Computed values

When free carriers (electrons) in SbF₅ in C2/c, no. 15 is calculated with HSE06 + spin-orbit coupling, the largest ratio of power factor to scattering time at 300 K is 3.8 ×10¹⁰ W/(m K² s), the largest ratio of power factor to scattering time at 600 K is 10 ×10¹⁰ W/(m K² s) and the largest ratio of power factor to scattering time at 900 K is 18 ×10¹⁰ W/(m K² s). We ran r2SCAN+rVV10 on GaSiTe in R-3m (at 600 K) and found that its frequency ω at which the normalized cumulative κ_L reaches 50% is 57 cm⁻¹ and its frequency ω at which the normalized cumulative κ_L reaches 90% is 168 cm⁻¹. When Ag3P11 in Cm is calculated with r2SCAN, the average LO phonon energy is 21 meV. When BaCuSi₂O₆ in I4/mmm, no. 139 is calculated with r2SCAN and HSE06 (remark: has imaginary modes), the wavenumber of the highest-lying longitudinal polar phonon is 1165 cm⁻¹. When ordered Mg₂.₅Zn₀.₅N₂ in Pmmn, no. 59 (at T = 600 K) is calculated with r2SCAN, the 50% thermal conductivity accumulation frequency at 100 nm grain size is 96 cm⁻¹ and the 90% thermal conductivity accumulation frequency at 100 nm grain size is 370 cm⁻¹. We ran r2SCAN on Y₂Mo₃O₁₂ in P-42₁m, no. 113 (remark: signs depend on the cell's orientation) and found that its NLO coefficient d14 is 1.76 pm/V. When SrCrAsO₆ in P312, no. 149 (at T = 300 K) is calculated with r2SCAN+U, the lattice heat conductivity is 4.7 W/(m·K), the lattice contribution to thermal conductivity in the isotopically pure limit is 4.7 W/(m·K), the κ_lat (grain size 100 nm) is 3.6 W/(m·K), the thermal diffusivity due to phonons is 1.9 mm²/s, the heat capacity at constant volume (C_v) is 2.40 MJ/(m³ K) and the heat-capacity-weighted phonon–phonon linewidth in per cent of frequency is 3.0. We ran HSE06 + spin-orbit coupling on free carriers (electrons) in HfGeTe₄ in Cmc2₁, no. 36 and found that its largest ratio of power factor to scattering time at 300 K is 8.1 ×10¹⁰ W/(m K² s), its largest ratio of power factor to scattering time at 600 K is 20 ×10¹⁰ W/(m K² s) and its largest ratio of power factor to scattering time at 900 K is 30 ×10¹⁰ W/(m K² s). We ran r2SCAN on MoRuP in Pnma, no. 62 and found that its average second-order on-site IFC of Mo atoms is 185 N/m, its average second-order on-site IFC of Ru atoms is 287 N/m and its average second-order on-site IFC of P atoms is 221 N/m. When defect chalcopyrite HgGa₂Se₄ is calculated with HSE06 + spin-orbit coupling, the thermoelectric power of the undoped crystal at 900 K with density-of-states scattering is -988 μV/K. We ran r2SCAN+rVV10 on K₂RaSnTe₄ in I-42m, no. 121 and found that its energy above the convex hull is 0.0 meV per atom, its cohesive energy per atom is 3.26 eV/atom, its mass density is 5.13 g/cm3 and its formation energy with SOC is -1.129 eV/atom. When SnGe3S4 in Pm is calculated with r2SCAN+rVV10 and r2SCAN, the average LO phonon energy is 34 meV. When CrAsO₄ in Imma, no. 74 is calculated with r2SCAN+U, the frequency of the highest phonon mode is 989 cm⁻¹, the zone-center wavenumber ν_LO of the highest longitudinal mode is 980 cm⁻¹, the arithmetic mean of the phonon frequencies is 435 cm⁻¹, the Θ_D from the first moment of the phonon DOS is 835 K, the largest phonon DOS gap is 14 cm⁻¹ and the zero-point energy (ZPE) is 80.9 meV per atom. We ran HSE06 + spin-orbit coupling on orthorhombic RuTe₂ and found that its intrinsic thermopower at 600 K is 302 μV/K and its intrinsic thermopower at 900 K is 156 μV/K. When Pb2CrF7 in P21/c is calculated with r2SCAN+U, the average second-order on-site IFC of Pb atoms is 98 N/m, the average second-order on-site IFC of Cr atoms is 451 N/m and the average second-order on-site IFC of F atoms is 100 N/m. We ran r2SCAN+U and HSE06 on MgAlCrO₄ spinel in Imma, no. 74 and found that its ion-clamped dielectric constant is 3.43, its ionic permittivity is 4.95, its RI is 1.85, its optical birefringence is 0.112, its reflectance R (hν < E_g) is 0.089 and its electronic polarizability α_e is 7.41 Å³ per formula unit. We ran r2SCAN + spin-orbit coupling on ordered Hg₀.₂Cd₀.₈Te in R3m, no. 160 (remark: The undoped crystal's own electrons and holes change the coefficient by 10 μV/K or more up to 10¹⁸ per cm³ at 600 K and up to 10¹⁹ at 900 K, and the second set's often at heavier doping and lower temperature too. Those values, of which some even have their sign reversed, hang on the gap, and on giving electrons and holes the same relaxation time. r2SCAN usually makes a gap too narrow. HSE06 gives these bands a gap of 0.75 eV) and found that its thermoelectric power of the undoped crystal at 300 K with density-of-states scattering is -666 μV/K, its thermoelectric power of the undoped crystal at 600 K with density-of-states scattering is -328 μV/K and its thermoelectric power of the undoped crystal at 900 K with density-of-states scattering is -217 μV/K. When NdCuOTe in P4/nmm is calculated with r2SCAN, the wavenumber of the highest-lying longitudinal polar phonon is 523 cm⁻¹. We ran r2SCAN on cubic Laves phase HfZn₂ and found that its Hf root mean square displacement (1D RMSD) at 0 K is 0.031 Å and its Zn root mean square displacement (1D RMSD) at 0 K is 0.042 Å. When free carriers (electrons) in ordered Mg₀.₇₅Zn₀.₂₅O in Pmmm, no. 47 is calculated with r2SCAN + spin-orbit coupling, the largest ratio of power factor to scattering time at 300 K is 2.4 ×10¹⁰ W/(m K² s), the largest ratio of power factor to scattering time at 600 K is 6.7 ×10¹⁰ W/(m K² s) and the largest ratio of power factor to scattering time at 900 K is 12 ×10¹⁰ W/(m K² s). We ran r2SCAN+rVV10 on PdO₂ in P6₃mc, no. 186 (at T = 300 K) and found that its median phonon group velocity (heat-carrying modes, minimum-κ direction) is 1.0 km/s and its median lifetime of heat-carrying phonons along the direction of lowest thermal conductivity is 41 ps. We ran r2SCAN on Pd₃(AsO₄)₂ in P-1, no. 2 and found that its Pd rms displacement from equilibrium along a, ⟨u_a²⟩^(1/2), at 298 K is 0.095 Å, its RMS atomic displacement (Pd, b axis, 298 K) is 0.103 Å, its rms displacement of Pd along c at 298 K is 0.085 Å, its As rms displacement from equilibrium along a, ⟨u_a²⟩^(1/2), at 298 K is 0.091 Å, its RMS atomic displacement (As, b axis, 298 K) is 0.103 Å and its rms displacement of As along c at 298 K is 0.087 Å. When RhSi₃P₂ in P1, no. 1 is calculated with r2SCAN (remark: signs depend on the cell's orientation), the clamped-ion electro-optic coefficient r33 is 2.17 pm/V, the clamped-ion electro-optic coefficient r53 is 0.91 pm/V, the clamped-ion electro-optic coefficient r31 is 0.92 pm/V, the clamped-ion electro-optic coefficient r12 is 0.56 pm/V, the clamped-ion electro-optic coefficient r32 is -0.64 pm/V and the clamped-ion electro-optic coefficient r43 is -0.65 pm/V. When Ba2InGaO5 in Imma is calculated with r2SCAN, the frequency of the strongest IR mode is 238 cm⁻¹, the integrated molar absorption coefficient of the strongest IR band is 963 km/mol, the total infrared intensity is 5981 km/mol and the wavenumber of the highest-lying longitudinal polar phonon is 796 cm⁻¹.